HSE06 at r2SCAN's lattice predicts that the O$_\text{As}$–Si$_\text{Al}$ center in AlAs (charge +1, C3v symmetry) has a mean distance from O to 3 Al neighbours (for the defect's O, 64-site cell, one k-point) of 1.915 Å and a mean distance from Si to 3 As neighbours (for the defect's Si, 64-site cell, one k-point) of 2.369 Å.

PBEsol at r2SCAN's lattice predicts that the O$_\text{N}$–V$_\text{Al}$ center in AlN (charge -2, Cs symmetry) has a mean distance from O to 3 Al neighbours (for the defect's O) of 1.823 Å.